First-principles data

Within HISS, CaMg5AlIn (space group C2/c) is found to have a calculated band gap of 0.00 eV.
Within LDA, a sheet of HfZrS2Te2 (space group P2/m) (2 layers) is found to have a calculated band gap of 0.00 eV.
Pd8Ga2Ge (space group Immm) was studied in HSE06, where its calculated band gap equals 0.00 eV.
GaAl4P2Sb3 (space group Cm) was studied in HSE06, where its calculated band gap equals 1.41 eV.
Within HSE03, a (0001) thin film of MnIr2Al4 (around 13 Å in thickness, indices relative to the ordered structure's axes, outermost Al exchanged for In) is found to have a calculated band gap of 0.00 eV.
BeAg2I4 (space group I-42m) was studied in GGA-PBEsol, where its calculated band gap equals 2.37 eV.
MgCd3Se4 (space group P-43m) was studied in SCAN, where its calculated band gap equals 1.49 eV.
Within HSE12, the AgBi3O4Br2 (110) surface (space group Amm2) (thickness t = 7.8 Å) is found to have a calculated band gap of 3.22 eV.
the Ba5Ga (110) surface (space group P4/mmm) (thickness t = 5.8 Å) was studied in HSE06, where its calculated band gap equals 0.00 eV.
Within HSE06, the AuIn2Sn2Sb (10-10) surface (space group R-3m) (thickness t = 9.2 Å) is found to have a calculated band gap of 0.00 eV.
Within GGA-PBEsol, low-temperature orthorhombic sodium cyanide (space group Pmmn) is found to have a calculated band gap of 4.98 eV.
Within HSE12+SOC, the (100) surface of SnGe2 (space group I-4m2) (8.4 Å film, hydrogen-capped) is found to have a calculated band gap of 1.26 eV.
Within HSE06, the ScAgZn2 (110) surface (space group Fm-3m) (thickness t = 18.0 Å) is found to have a calculated band gap of 0.00 eV.
ordered InP0.5Sb0.5 (space group Cm) was studied in GGA-PBEsol, where its calculated band gap equals 0.00 eV.
the Ba5AgZn4 (110) surface (space group P4/mmm) (thickness t = 8.5 Å) was studied in HISS, where its calculated band gap equals 0.00 eV.
The (100) surface of SrScAs (space group P4/nmm) (14.9 Å film) was studied in r²SCAN, where its calculated band gap equals 0.00 eV.